Within DFT-PBEsol, a RhPtGe(110) slab [F-43m] (8.1 Å thick film) is found to have a vacuum work function of 4.96 eV.